First-principles data

crystal; space group; system; functional; calculated widest gap in the density of states around EF [eV]; calculated gap between the highest occupied and lowest unoccupied levels [eV]
OsGa2; No. 70; Cd-on-Ga substitution (CdGa), 1 out of 24; HSE06; 1.074; 0.000